Calculated properties

β-Ba3Y(BO3)3 | r2SCAN | root mean square atomic displacement (Ba, ∥ c, 298 K): 0.087 Å | rms vibrational amplitude of barium in a direction perpendicular to c at 298 K: 0.090 Å | root mean square atomic displacement (Y, ∥ c, 298 K): 0.072 Å | rms vibrational amplitude of yttrium in a direction perpendicular to c at 298 K: 0.076 Å | root mean square atomic displacement (B, ∥ c, 298 K): 0.080 Å | rms vibrational amplitude of boron in a direction perpendicular to c at 298 K: 0.084 Å
BiCu3S4 (I-42m), absolute temperature 300 K | r2SCAN | median MFP of heat-carrying phonons: 34 nm | median velocity of the phonons responsible for heat conduction: 1.6 km/s | median lifetime of heat-carrying phonons: 19 ps
SnTaO3 (C2), absolute temperature 600 K | r2SCAN | frequency at 50% cumulative lattice thermal conductivity for 100 nm grains: 52 cm^-1 | frequency at 90% cumulative lattice thermal conductivity for 100 nm grains: 244 cm^-1
Y2GeRuO8 (C2) | r2SCAN and HSE06 | strongest infrared line wavenumber: 641 cm^-1 | intensity of the strongest IR band: 1635 km/mol | IR intensity summed over all modes: 11611 km/mol | maximum polar-mode LO frequency ωLO: 824 cm^-1